Computed values

## CaNiGa4 in Cmcm, (100) surface, ending in CaNiGa4 over CaNiGa4
r²SCAN results
surface energy per unit area: 1.06 J/m²

## c-indium sesquioxide, nearest-neighbor N_O–V_O pair
HSE results
remark: the host may rearrange around N_O–v_O(+6); N_O–v_O(+6) may not be converged
metastable trap level Et − Ev (6+/5+): 0.61 eV
metastable trap depth Ec − Et (6+/5+): 1.99 eV

## orthorhombic Ti3SnO8 (010) surface in Immm, no. 71, 2 O termination above Ti3SnO4, from the bulk band edges
r²SCAN results
CBM depth below vacuum: 5.59 eV

## α-copper indium selenide (110) surface, Se termination above CuIn
r²SCAN results
outward relaxation of surface Se atoms relative to the slab center: -0.03 Å